Simulation summary

substitutional H on an O site in amorphous indium gallium oxide (In/Ga = 1/2)
functional: DD-PBE0
remark: a learned potential made the glass; not checked against measurements
standard deviation over sites of the lowest single-hop barrier (charge +1, H moves among the metals): 0.75 eV
standard deviation over sites of the lowest single-hop barrier (charge +1, from H on metal to a hydroxyl): 0.23 eV

hydrogen interstitial (H_i) in low-density amorphous InGaZnO4, density 5.24 g/cc
functional: DD-PBE0
remark: a learned potential made the glass; not checked against measurements; in r2SCAN it would probably ionise first at some sites; a larger cell would probably lower r2SCAN's barrier at some sites
standard deviation over sites of the lowest single-hop barrier (charge -1, from H on metal to a hydroxyl): 0.46 eV

H_i in a-In-Ga-Zn-O (In:Ga:Zn = 2:1:2)
functional: r²SCAN
remark: a learned potential made the glass; not checked against measurements; in r2SCAN it would probably ionise first at some sites
standard deviation over sites of the lowest single-hop barrier (charge -1, H moves among the metals): 0.30 eV

O vacancy binding two H atoms in amorphous In-Ga-Zn-O (In:Ga:Zn = 4:2:3)
functional: HSE06
remark: a learned potential made the glass; not checked against measurements; in r2SCAN it would probably ionise first at some sites
standard deviation over sites of the lowest single-hop barrier (charge 0, H moves among the metals): 0.41 eV

interstitial H in amorphous Ga-Zn oxide (Ga:Zn = 5:1)
functional: HISS
remark: a learned potential made the glass; not checked against measurements
standard deviation over sites of the lowest single-hop barrier (charge +1, the proton moves to another O): 0.28 eV
standard deviation over sites of the lowest single-hop barrier (charge -1, H moves among the metals): 0.37 eV
standard deviation over sites of the lowest single-hop barrier (charge -1, from H on metal to a hydroxyl): 0.37 eV

O vacancy occupied by a single H atom in amorphous In-Ga-Zn-O (In:Ga:Zn = 2:1:1)
functional: HSE06 (relaxed in HSE06)
remark: a learned potential made the glass; not checked against measurements
standard deviation over sites of the lowest single-hop barrier (charge +1, from H on metal to a hydroxyl): 0.29 eV
standard deviation over sites of the lowest single-hop barrier (charge +1, H moves among the metals): 0.55 eV

interstitial H in amorphous Ga-Zn oxide (Ga:Zn = 1:2)
functional: DD-PBE0
remark: a learned potential made the glass; not checked against measurements
standard deviation over sites of the lowest single-hop barrier (charge +1, the proton moves to another O): 0.22 eV

hydrogen-occupied oxygen vacancy (one H) in amorphous In2O3
functional: r²SCAN
remark: a learned potential made the glass; not checked against measurements; in r2SCAN it would probably ionise first at some sites
standard deviation over sites of the lowest single-hop barrier (charge +1, from H on metal to a hydroxyl): 0.28 eV

H_i defect in amorphous In-Zn oxide, cation ratio In:Zn = 1:3
functional: HSE06 (relaxed in HSE06)
remark: a learned potential made the glass; not checked against measurements; only 7 of 28 sites gave a value; in r2SCAN it would probably ionise first at some sites; a larger cell would probably lower r2SCAN's barrier at most sites
standard deviation over sites of the lowest single-hop barrier (charge -1, from H on metal to a hydroxyl): 0.38 eV

an O vacancy in amorphous In-Ga oxide (In:Ga = 1:5)
functional: HSE06 (relaxed in HSE06)
remark: a learned potential made the glass; not checked against measurements
standard deviation over sites of the lowest single-hop barrier (charge +2, the vacancy moves): 0.43 eV

an O vacancy holding two H in amorphous In-Ga-Zn oxide (In:Ga:Zn = 10:1:1)
functional: HISS
remark: a learned potential made the glass; not checked against measurements; in r2SCAN it would probably ionise first at some sites
standard deviation over sites of the lowest single-hop barrier (charge 0, H moves among the metals): 0.33 eV

H_i in a-In-Ga-Zn-O (In:Ga:Zn = 1:3:6)
functional: r²SCAN
remark: a learned potential made the glass; not checked against measurements
standard deviation over sites of the lowest single-hop barrier (charge +1, the proton moves to another O): 0.21 eV

substitutional H on an O site in amorphous indium gallium oxide (In/Ga = 3/1)
functional: r²SCAN
remark: a learned potential made the glass; not checked against measurements; in r2SCAN it would probably ionise first at some sites
standard deviation over sites of the lowest single-hop barrier (charge +1, from H on metal to a hydroxyl): 0.35 eV
standard deviation over sites of the lowest single-hop barrier (charge +1, H moves among the metals): 0.56 eV

an O vacancy holding two H in amorphous In-Ga-Zn oxide (In:Ga:Zn = 1:4:1)
functional: DD-PBE0
remark: a learned potential made the glass; not checked against measurements
standard deviation over sites of the lowest single-hop barrier (charge 0, H moves among the metals): 0.34 eV
standard deviation over sites of the lowest single-hop barrier (charge 0, from two H on metals to one H on metal and a hydroxyl): 0.46 eV
standard deviation over sites of the lowest single-hop barrier (charge 0, from two H on metals to H2): 0.15 eV

interstitial H in amorphous In-Ga oxide (In:Ga = 1:1)
functional: HISS
remark: a learned potential made the glass; not checked against measurements; only 9 of 32 sites gave a value; in r2SCAN it would probably ionise first at some sites; a larger cell would probably lower r2SCAN's barrier at some sites
standard deviation over sites of the lowest single-hop barrier (charge -1, from H on metal to a hydroxyl): 0.47 eV

an O vacancy holding one H in amorphous In-Ga-Zn oxide (In:Ga:Zn = 1:1:4)
functional: DD-PBE0
remark: a learned potential made the glass; not checked against measurements; in r2SCAN it would probably ionise first at some sites
standard deviation over sites of the lowest single-hop barrier (charge +1, from H on metal to a hydroxyl): 0.19 eV
standard deviation over sites of the lowest single-hop barrier (charge +1, H moves among the metals): 0.66 eV

H_i in a-In-Ga-Zn-O (In:Ga:Zn = 5:1:6)
functional: HSE06 (relaxed in HSE06)
remark: a learned potential made the glass; not checked against measurements; only 8 of 28 sites gave a value; in r2SCAN it would probably ionise first at some sites; a larger cell would probably lower r2SCAN's barrier at most sites
standard deviation over sites of the lowest single-hop barrier (charge -1, from H on metal to a hydroxyl): 0.23 eV

an O vacancy holding two H in amorphous In-Ga-Zn oxide (In:Ga:Zn = 2:1:3)
functional: HSE06 (relaxed in HSE06)
remark: a learned potential made the glass; not checked against measurements
standard deviation over sites of the lowest single-hop barrier (charge 0, H moves among the metals): 0.60 eV

oxygen vacancy in amorphous In–Ga–Zn–O (In:Ga:Zn = 1:3:2)
functional: HISS
remark: a learned potential made the glass; not checked against measurements; in r2SCAN it would probably ionise first at most sites; a larger cell would probably lower r2SCAN's barrier at some sites
standard deviation over sites of the lowest single-hop barrier (charge 0, the vacancy moves): 0.51 eV

vacant O site in amorphous Ga2O3
functional: HSE06 (relaxed in HSE06)
remark: a learned potential made the glass; not checked against measurements
standard deviation over sites of the lowest single-hop barrier (charge +2, the vacancy moves): 0.31 eV

O vacancy binding two H atoms in amorphous In-Ga-Zn-O (In:Ga:Zn = 2:3:1)
functional: HISS
remark: a learned potential made the glass; not checked against measurements; in r2SCAN it would probably ionise first at some sites; a larger cell would probably lower r2SCAN's barrier at some sites
standard deviation over sites of the lowest single-hop barrier (charge 0, from two H on metals to H2): 0.26 eV

substitutional H on an O site in amorphous gallium zinc oxide (Ga/Zn = 1/1)
functional: HSE06
remark: a learned potential made the glass; not checked against measurements
standard deviation over sites of the lowest single-hop barrier (charge +1, from H on metal to a hydroxyl): 0.27 eV
standard deviation over sites of the lowest single-hop barrier (charge +1, H moves among the metals): 0.82 eV

oxygen vacancy in amorphous In–Ga–Zn–O (In:Ga:Zn = 1:2:1)
functional: DD-PBE0
remark: a learned potential made the glass; not checked against measurements
standard deviation over sites of the lowest single-hop barrier (charge +2, the vacancy moves): 0.39 eV

oxygen vacancy (V_O) in amorphous indium zinc oxide with In:Zn = 1:1
functional: r²SCAN
remark: a learned potential made the glass; not checked against measurements
standard deviation over sites of the lowest single-hop barrier (charge +2, the vacancy moves): 0.36 eV